Calculated properties

Calculations on interstitial Ga in inverse spinel MgGa2O4 (Imma) with r2SCAN with HSE06 band edges (remark: further charges may be stable) yield a (+/3+) charge transition level above the VBM of 3.60 eV and a (+/3+) charge transition level below the CBM of 0.95 eV.